CuBi2F8 (No. 12)
functional: PBEsol
formation enthalpy: -2.1 eV/atom

ScPtAg (No. 107)
functional: rev-vdW-DF2
formation enthalpy: -0.7 eV/atom

Ba2TiS2Se2 (No. 139)
functional: r²SCAN
formation enthalpy: -2.1 eV/atom

KO4Cl (No. 121)
functional: MACE-MPA-0 (machine-learned potential)
formation enthalpy: -0.8 eV/atom
experiment: KO4Cl (Pnma): formation enthalpy -433.46 kJ/mol (298 K)

CuCd2GaTe4 (I-42m)
functional: PBEsol
formation enthalpy: -0.3 eV/atom

PtRhIn2 (P4/mmm)
functional: r²SCAN
formation enthalpy: -0.5 eV/atom

VWCu2 (No. 65)
functional: TPSS
formation enthalpy: 0.3 eV/atom

Mg2AsH (No. 166)
functional: PBEsol+D3
remark: doubtful: it includes the strain energy of another functional's geometry
formation enthalpy: -0.4 eV/atom